Q: What does rev-vdW-DF2 give for PF3 adsorbed on Ru/Si-terminated CsCl-type RuSi(110) precovered with 12.3 Si per nm² (0.97 nm² cell)?
A: The nearest surface Si distance from adsorbate P is 2.27 Å and the max. F-P bond length (adsorbate) is 1.72 Å.